DFT results

Calculations on the reaction [C4H9S]* + SiH2(NEt2)2 → NEt2* + [C4H9S]SiH2(NEt2) (SiH2(NEt2)2 = bis(diethylamino)silane) at a full inhibitor layer of butanethiol (bound by BuSH → C4H9S* + ½ H2; 5.7 per nm²) on clean Ru(0001) surface (surface cell area 1.57 nm², p = 10 Pa) with transition-state theory on optB88-vdW//r2SCAN+rVV10 (remark: not checked against measurements; from a constrained structure, not a true saddle; the final products' energy is unknown; with estimated vibrations) yield a log10 of the net rate per site in s⁻¹, ignoring competing reactions (150 °C) of -83.4, a log10 of the net rate per site in s⁻¹, ignoring competing reactions (250 °C) of -68.1 and a log10 of the net rate per site in s⁻¹, ignoring competing reactions (350 °C) of -57.7.